Computed values

the acid dissociation [La(C₂H₇O₇P₂)(H₂O)₇]²⁺ ⇌ [La(C₂H₆O₇P₂)(H₂O)₆]⁺ + H₂O + H⁺ in water (ligand, in any protonation state: 1-hydroxyethane-1,1-diphosphonate) was studied in ωB97M-V/C-PCM//B3LYP-D4 with no outer waters and a literature proton hydration energy (remark: the same calculation in ωB97M-V/SMD missed its lab check), where its pKa at 25 °C equals 0.3.
the loss of one Cl atom from adsorbed RuCl₂(CO)₃ to the Al/Ru-terminated RuAl(110) surface, leaving RuCl(CO)₃* and Cl* was studied in rev-vdW-DF2 (remark: the barrier may be too low, as DFT didn't follow the whole path; it probably has a faster way to split), where its Ru-Cl distance in the transition state (breaking bond) equals 3.21 Å, its magnitude of the transition state's imaginary frequency (rigid slab) equals 55 cm-1, its net Bader charge on the adsorbate in the transition state equals -2.53 e and its zero-point correction to the forward barrier equals -0.02 eV.
Within r2SCAN+rVV10, the reaction O-H* + Cu(hfac)(vtms) → O-Cu(vtms)* + Hhfac (first ligand exchange; vtms = vinyltrimethylsilane) on hydroxylated m-HfO₂(1̄11) with 2.3 terminal and 2.3 bridging OH groups per nm² (A = 1.31 nm² per surface cell) is found to have a length of the new Cu-O bond in the product of 1.76 Å.
Within optB88-vdW//rev-vdW-DF2, the reaction Co(iPr-dad)2(g) + Si2H6(g) → CoSi2(s) + 4 CH3CCH(g) + 4 HCN(g) + 9 H2(g) (iPr-dad: 1,4-diisopropyl-1,4-diazabutadiene) (remark: this method missed its lab check, putting depositions too far uphill) is found to have an electronic reaction energy of 14.24 eV, a reaction free energy with each gas at 1 bar (200 °C) of 1.73 eV, a reaction free energy with each gas at 1 bar (300 °C) of -0.44 eV and a reaction free energy with each gas at 1 bar (400 °C) of -2.62 eV.
Within r2SCAN+rVV10, AlN(0001) after 4.0 HCl per nm² adsorb on a surface having three Al–OH and one Al–H₂O per four top-layer Al atoms (surface area of 1.00 nm² per cell) (remark: a rebuilt layer, which a real surface needn't reach; the polar slab has an unscreened field; the starting surface has a lower form) is found to have a shift of the vacuum level from the unmodified surface (against the potential deep in the slab) of 1.00 eV.
Within hybrid DFT (HSE06), a Si dangling bond (backed by two O and one Si) with added Br near the interface of SiO2 on Si0.75Ge0.25(110) strained to Si (d_int = 1.4 Å (in a-SiO₂, from interface #1)) (remark: one site in one model; shallow levels aren't counted; a lower structure may be missing) is found to have a stable charge across the gap of Si0.75Ge0.25 of 0.00 e.
A surface O atom (bonded to 3 Ti; level with the adsorbate-free surface's top heavy atom) beside intact adsorbed TaCl5 on O/TiN(111) (1 ML in bulk-continuation N sites, 1/3 of the O present as OH) (surface concentration Γ = 1.08 nm⁻²) was studied in r2SCAN ΔSCF on r2SCAN+rVV10 geometries (remark: its lab check passed, but had no case like this; an idealized termination; a bond of the surface opens), where its core-level O 1s binding energy (from the Fermi level, calibrated to one measured line) equals 530.55 eV.
An In atom (bonded to 5 O; 3.59 Å from the defect) at an O vacancy with one H 2.6 Å away (charge -1; as H on metal; the missing O was bonded to 3 In and 1 Zn; the metals nearest to the vacant site are In at 1.8 Å, Zn at 2.3 Å, In at 2.3 Å, In at 2.6 Å and Zn at 2.8 Å) in amorphous In-Ga-Zn-O (In:Ga:Zn = 2:1:3) was studied in DFT (r2SCAN) (remark: such values missed their lab check, which had only other elements; a learned potential made the glass; it may ionize in a larger cell; metals trap two of the electrons, and in HSE06 such forms are almost never as stable as charge +1), where its quadrupole coupling C_Q of ¹¹⁵In equals 222 MHz and its field-gradient asymmetry η equals 0.76.
silicon dangling bond with two Si neighbors and one O neighbor, near the interface between Si(001) and HfSiO₄ (0.6 Å into the Si from interface 2, the lower (001) face of Si against HfSiO4, total charge -1, reaction: Si-H + H in a bond of the channel → bare Si + H2) was studied in HISS (remark: one path at one site in one model; the bonds that change differ from those named; the same calculation in HSE06 missed its lab check), where its forward barrier equals 1.50 eV, its reverse barrier equals 0.60 eV and its reaction energy (final less initial state) equals 0.90 eV.
Tc at the Ti position (Tc_{Ti}) in antiferrodistortive strontium titanium oxide (charge +2, spin 1/2, about C1 symmetry, nucleus: O with 1 Tc at 1.97 Å, 1 Ti at 1.98 Å and 2 Sr at 2.71 to 2.75 Å, 1.97 Å from the atom with the most spin) was studied in PBEsol on HSE06 geometries (remark: some of the distortion may be the host's own), where its isotropic ¹⁷O hyperfine coupling a equals 0.29 MHz, its axial ¹⁷O hyperfine coupling b (A∥ = a + 2b) equals -7.94 MHz, its quadrupole coupling eQVzz/h of ¹⁷O equals -2.38 MHz and its net spin on the atom (in its Voronoi cell) equals 0.058 electrons.
Within PW6B95-D3(BJ)//ωB97X-D3(BJ), the homogeneous gas reaction in which SiF₂(CH₃)₂ and Al(CH₃)₃ swap ligands to yield SiF(CH₃)₃ and Al(CH₃)₂F (remark: not checked against measurements) is found to have an activation enthalpy at 298 K (from separated reactants, singlet path) of 50.4 kJ/mol.
Within rev-vdW-DF2//r2SCAN+rVV10, CH4 adsorbed on β-Si3N4(0001) with 6.0 Cl and 6.0 NH per nm² (coverage 0.67 per nm², intact) (remark: not checked against measurements) is found to have an adsorption energy (negative if bound) of -0.11 eV.